Computed values

According to vdW-DF-cx, rock-salt InAs in Fm-3m has a Poisson's ratio (Hill average) of 0.319, a longitudinal speed of sound in a polycrystal of 3.932 km/s, a transverse speed of sound in a polycrystal of 2.028 km/s and an elastic Debye temperature of 236.9 K. Experiment gives InAs (F-43m) a Poisson's ratio of 0.3, a longitudinal speed of sound of 4.28 km/s and a transverse speed of sound of 2.35 km/s. Experiment gives InAs (sphalerite, F-43m) a Debye temperature of 249 K.